{"formula": "F occupying the oxygen site in a-InGaZnO4 cooled from the melt at 270 K/ps", "case": "fluorine incorporated as fluoride, binding gallium at 1.91 Å and two indium atoms at 2.30 and 2.51 Å, defect charge +1", "xc": "r2SCAN", "remark": "a learned potential made the glass", "ω_max of the defect (harmonic, host fixed) [cm⁻¹]": 425, "Bader charge on that F atom [e]": -0.80}
{"formula": "N_O defect in a-Ga-Zn-O (Ga/Zn = 1/5)", "case": "charge -1, as a nitride ion, with N bonded to Zn at 1.88 Å, Zn at 1.89 Å, Zn at 1.94 Å, Zn at 1.96 Å", "xc": "r2SCAN", "remark": "a learned potential made the glass", "ω_max of the defect (harmonic, host fixed) [cm⁻¹]": 632, "Bader charge on that N atom [e]": -1.46}
{"formula": "O at an interstitial site in amorphous In-Zn oxide (In:Zn = 5:1 at. ratio)", "case": "charge -2, as an oxide ion, with O bonded to Zn at 2.01 Å, In at 2.17 Å, In at 2.18 Å, Zn at 2.25 Å", "xc": "r2SCAN", "remark": "a learned potential made the glass", "ω_max of the defect (harmonic, host fixed) [cm⁻¹]": 444, "Bader charge on that O atom [e]": -1.31}
{"formula": "N on O's site in amorphous In-Ga-Zn oxide (In:Ga:Zn = 5:1:6)", "case": "charge -1, as a nitride ion, with N bonded to Zn at 1.95 Å, Zn at 2.02 Å, In at 2.02 Å, In at 2.21 Å", "xc": "r2SCAN", "remark": "a learned potential made the glass; in a larger cell the conduction band may take its electrons", "ω_max of the defect (harmonic, host fixed) [cm⁻¹]": 742, "Bader charge on that N atom [e]": -1.54}
{"formula": "single water molecule incorporated molecularly or as two hydroxyl groups in amorphous indium gallium zinc oxide (In:Ga:Zn = 1:1:2)", "case": "charge 0, as two hydroxyls, with O bonded to Ga at 1.86 Å, In at 2.21 Å, and O bonded to Zn at 1.96 Å, Zn at 2.11 Å, In at 2.22 Å", "xc": "r2SCAN", "remark": "a learned potential made the glass", "ω_max of the defect (harmonic, host fixed) [cm⁻¹]": 3261, "average partial charge of that oxygen from Bader analysis [e]": -1.29}
{"formula": "N_O defect in a-In-Zn-O (In/Zn = 1/1)", "case": "charge -1, as a nitride ion, with N bonded to Zn at 1.89 Å, Zn at 1.95 Å, In at 2.06 Å, In at 2.09 Å", "xc": "r2SCAN", "remark": "a learned potential made the glass", "ω_max of the defect (harmonic, host fixed) [cm⁻¹]": 648, "Bader charge on that N atom [e]": -1.50}
{"formula": "F_O defect in a-In-Ga-O (In/Ga = 2/1)", "case": "charge: +1, species: fluoride, F neighbors: Ga 1.97 Å, In 2.23 Å", "xc": "r2SCAN", "remark": "a learned potential made the glass", "ω_max of the defect (harmonic, host fixed) [cm⁻¹]": 388, "Bader charge on that F atom [e]": -0.80}
{"formula": "F_O defect in a-In-Ga-O (In/Ga = 1/5)", "case": "net charge +1, threefold-coordinated fluoride, F–Ga distances 1.93, 2.08, 2.31 Å", "xc": "r2SCAN", "remark": "a learned potential made the glass", "ω_max of the defect (harmonic, host fixed) [cm⁻¹]": 406, "Bader charge on that F atom [e]": -0.79}
{"formula": "Cl occupying the oxygen site in amorphous 1:2:1 In-Ga-Zn oxide", "case": "charge +1, as a chloride ion, with Cl bonded to Ga at 2.27 Å, In at 2.49 Å, Zn at 2.65 Å", "xc": "r2SCAN", "remark": "a learned potential made the glass", "ω_max of the defect (harmonic, host fixed) [cm⁻¹]": 294, "Bader charge on that Cl atom [e]": -0.60}
{"formula": "Cl occupying the oxygen site in amorphous 2:3:1 In-Ga-Zn oxide", "case": "charge +1, as a chloride ion, with Cl bonded to Ga at 2.33 Å, In at 2.48 Å", "xc": "r2SCAN", "remark": "a learned potential made the glass", "ω_max of the defect (harmonic, host fixed) [cm⁻¹]": 325, "Bader charge on that Cl atom [e]": -0.64}
{"formula": "F occupying the oxygen site in amorphous 1:1:4 In-Ga-Zn oxide", "case": "charge -1, as a fluoride ion, with two electrons trapped near it, with F bonded to Zn at 2.06 Å, Zn at 2.09 Å, Zn at 2.25 Å, In at 2.42 Å", "xc": "r2SCAN", "remark": "a learned potential made the glass", "ω_max of the defect (harmonic, host fixed) [cm⁻¹]": 368, "Bader charge on that F atom [e]": -0.81}
{"formula": "F on O's site in amorphous In-Ga-Zn oxide (In:Ga:Zn = 10:1:1)", "case": "charge +1, as a fluoride ion, with F bonded to In at 2.24 Å, In at 2.30 Å, In at 2.33 Å, In at 2.39 Å", "xc": "r2SCAN", "remark": "a learned potential made the glass", "ω_max of the defect (harmonic, host fixed) [cm⁻¹]": 333, "Bader charge on that F atom [e]": -0.81}
{"formula": "F on O's site in amorphous In-Ga-Zn oxide (In:Ga:Zn = 4:2:3)", "case": "charge +1, as a fluoride ion, with F bonded to Ga at 1.88 Å, Zn at 2.36 Å, In at 2.47 Å", "xc": "r2SCAN", "remark": "a learned potential made the glass", "ω_max of the defect (harmonic, host fixed) [cm⁻¹]": 408, "Bader charge on that F atom [e]": -0.79}
{"formula": "O-site N dopant in a-Ga2O3", "case": "charge -1, as a nitride ion, with N bonded to Ga at 1.83 Å, Ga at 1.87 Å, Ga at 1.94 Å", "xc": "r2SCAN", "remark": "a learned potential made the glass", "ω_max of the defect (harmonic, host fixed) [cm⁻¹]": 797, "Bader charge on that N atom [e]": -1.62}
{"formula": "one added water molecule (whole or as two hydroxyls) in amorphous In-Ga oxide (In:Ga = 1:1)", "case": "charge 0, as two hydroxyls, with O bonded to In at 2.16 Å, In at 2.16 Å, Ga at 2.17 Å, and O bonded to Ga at 2.09 Å, In at 2.18 Å", "xc": "r2SCAN", "remark": "a learned potential made the glass", "ω_max of the defect (harmonic, host fixed) [cm⁻¹]": 3688, "average partial charge of that oxygen from Bader analysis [e]": -1.29}
{"formula": "interstitial Cl in amorphous In-Ga oxide (In:Ga = 3:1)", "case": "charge -1, as a chloride ion, with Cl bonded to In at 2.43 Å, In at 2.67 Å, In at 2.69 Å", "xc": "r2SCAN", "remark": "a learned potential made the glass", "ω_max of the defect (harmonic, host fixed) [cm⁻¹]": 304, "Bader charge on that Cl atom [e]": -0.64}